Calculated properties

compound & symmetry & functional & remark & highest-frequency Γ mode without LO–TO splitting [cm^-1] \\
\hline
Al₄Fe₃Mn & P4/mmm & r2SCAN meta-GGA & without LO-TO splitting & 348 \\
In₅AgS₈ & P4̄2m & r2SCAN+rVV10 & without LO-TO splitting & 357 \\
BaCu3Ti4O12 & Im-3 & r2SCAN meta-GGA & has imaginary modes; without LO-TO splitting & 686 \\
AgAsSe & P2₁ & r2SCAN meta-GGA & has imaginary modes; without LO-TO splitting & 268 \\